Computed values

Formula & Space group & System & Functional & Remark & top zone-centre optical mode [cm⁻¹] \\
\hline
hexagonal Al$_{3}$Sc$_{5}$C & P6$_{3}$/mcm & - & PET-OMAD-S (machine-learned potential) & without LO-TO splitting & 615 \\
C2H6Cd & P21/c & at 6 GPa & rVV10 & without LO-TO splitting & 3135 \\
orthorhombic CuNi$_{2}$NbTi & Ama2 & - & MACE-MPA-0 (machine-learned potential) & without LO-TO splitting & 268 \\
orthorhombic AlFeMn$_{2}$Ta$_{2}$ & Cmcm & - & PET-OMat-S (machine-learned potential) & without LO-TO splitting & 436 \\
hexagonal xenon & P6$_{3}$/mmc & under an applied pressure of 3 GPa & r²SCAN+D3(BJ) & without LO-TO splitting & 89 \\
tetragonal Al$_{3}$PtFe$_{2}$ & P4/mmm & - & PET-OMat-S (machine-learned potential) & without LO-TO splitting & 354 \\
rhombohedral Cr$_{8}$TaZr$_{3}$ & R3m & - & SevenNet-0 (machine-learned potential) & without LO-TO splitting & 309 \\
hexagonal V$_{2}$MgB$_{6}$ & P6/mmm & - & PET-MAD-S 1.6 (machine-learned potential) & without LO-TO splitting & 859 \\
orthorhombic SnFe$_{3}$Y$_{3}$ & Cmcm & - & MACE-MPA-0 (machine-learned potential) & without LO-TO splitting & 240 \\
La2FeHgO6 & R-3 & - & PET-OMat-S (machine-learned potential) & without LO-TO splitting & 508 \\
V11Fe & Immm & - & PBEsol & without LO-TO splitting & 295 \\
rhombohedral HgLiSeH & R$\bar{3}$m & - & PET-OMat-S (machine-learned potential) & without LO-TO splitting & 1606 \\